## PdRb<sub>2</sub>F<sub>2</sub>Cl<sub>2</sub> [No. 25]
r²SCAN results
cell parameter a: 3.926 Å
lattice constant b: 6.781 Å
cell parameter along the c axis: 6.774 Å